Simulation summary

lithium copper aluminum oxide (LiCu₃Al₄O₈) (space group C2, monoclinic), -1.5% biaxial strain in the (010) plane, other dimensions held by DFT (PBEsol) => average nearest-neighbor distance 1.793 Å, shortest Cu–X distance (X in the first shell) 1.887 Å, longest center-to-vertex distance in the Cu coordination polyhedron 1.913 Å
barium zirconium iridium silicide (BaZrIr₆Si₄) (space group P6/mmm, hexagonal) by DFT (PBEsol) => a-axis length 5.539 Å, lattice parameter c 7.357 Å, density 12.69 g cm⁻³, average nearest-neighbor distance 2.541 Å
potassium aluminum molybdate (space group P-3m1, trigonal) by HSE06@PBE => calculated band-gap energy 5.7 eV
SnPtS4 (space group P-3m1) by rVV10 => density 5.736 g cm⁻³, average nearest-neighbor distance 2.526 Å, a-axis length 3.678 Å, lattice parameter c 10.93 Å, average distance from the S site to its 3 nearest neighbors 2.526 Å
gold copper tin antimonide (AuCuSnSb) (space group P3m1, trigonal) by PET-MAD-S 1.6 (machine-learned potential) => V/N 21 Å³ per atom
Pb2HfSnO6 (space group I4mm) by DFT (PBE) => calculated band-gap energy 2.4 eV
BaSrHfTiO₆ (space group F-43m, cubic) by PW91 (remark: doubtful: it includes the strain energy of another functional's geometry) => formation energy per atom -3.5 eV atom⁻¹
TaW₃S₇Se (space group P3m1, trigonal) by DFT (LDA) => electronic density of states near the Fermi level (within about 0.4 eV) 0.176 states/eV per atom
tin lead silicide (Sn₆PbSi₃) (space group Cm, monoclinic) by DFT (PBEsol) => electronic density of states near the Fermi level (within about 0.2 eV) 0.044 states/eV per atom
zirconium platinum sulfide (ZrPtS₄) (space group P2/m, monoclinic), +1% uniaxial strain along [010] by PBE+D3(BJ) => a-axis length 5.606 Å, b lattice parameter 3.645 Å, lattice parameter c 5.811 Å, density 5.806 g cm⁻³, average nearest-neighbor distance 2.451 Å, shortest S–X distance (X in the first shell) 2.425 Å
inverse perovskite Ti₃InN by vdW-DF-cx => V/N 15 Å³ per atom
Pb₄SSeTe₂ (space group Pmm2, orthorhombic), +1.6% biaxial strain in the (001) plane by optB86b-vdW => calculated minimum direct band gap 0.520 eV
AlB₃N₄ (space group Imm2, orthorhombic) by PBE+D3(BJ) => a-axis length 2.629 Å, b lattice parameter 27.20 Å, lattice parameter c 4.486 Å, density 2.390 g cm⁻³, average nearest-neighbor distance 1.500 Å
rutile ZnF2 (space group P42/mnm), -1.5% uniaxial strain along [001] by DFT (LDA) => calculated band-gap energy 3.3 eV; vs lab value: unstrained ZnF2 (P42/mnm): band gap 7.0 eV
zinc-blende indium phosphide by WC => calculated minimum direct band gap 0.296 eV; vs lab value: band gap 1.34 eV (298 K)
GeSi₂N₄ (space group Pm, monoclinic), -1.6% biaxial strain in the (100) plane by PBE+D3(BJ) => calculated minimum direct band gap 3.641 eV